First-principles data

LaPdAl intermetallic in No. 187 by rSCAN → enthalpy of formation -0.77 eV per atom